Calculated properties

RhPt3 [Pm-3m], (001) biaxial strain, ε = -1.2% / LAK / electronic density of states near the Fermi level (within about 0.2 eV): 1.794 states/eV per atom / Fermi velocity averaged over the Fermi surface: 3.368 10⁵ m/s / E_strained − E_unstrained: 3.454 meV/atom / ⟨σ∥⟩ (tension positive): -3.240 GPa
Mg2Zr2Sc [I4/mmm] / DFT (PBEsol) / electronic density of states near the Fermi level (within about 0.2 eV): 0.863 states/eV per atom / shear modulus (VRH average): 34.82 GPa / Hill-averaged Young's modulus: 88.52 GPa / elastic stiffness c11: 108.4 GPa / elastic stiffness c12: 39.96 GPa / elastic stiffness c13: 49.24 GPa
ordered In0.75Ga0.25Te [Pmmm], uniaxial strain ε = -1.6% along [010] / DFT (PBEsol) / electronic density of states near the Fermi level (within about 0.2 eV): 0.433 states/eV per atom / E_strained − E_unstrained: 1.369 meV/atom / longitudinal stress in uniaxial tension (+) or compression (−): -1.177 GPa
Co2Pd2GeSi [P4mm] / DFT (PBEsol) / electronic density of states near the Fermi level (within about 0.2 eV): 1.249 states/eV per atom / spin polarization around the Fermi energy: -66.24 % / maximum spin magnetic moment on a single atom: 0.845 Bohr magnetons